When unstrained Co3Mo (DO19, P63/mmc) is measured, a = 5.125, c = 4.113 Å. Calculations on D019 Co3Mo (under biaxial strain of +0.5% in the (0001) plane) with PBEsol yield a lattice constant a of 5.065 Å, a lattice constant c of 4.017 Å, a density of 10.15 g/cm³, a mean distance to the nearest neighbour of 2.471 Å, a shortest distance from Mo to its first shell of neighbours of 2.510 Å and a longest distance from Mo to its first shell of neighbours of 2.533 Å.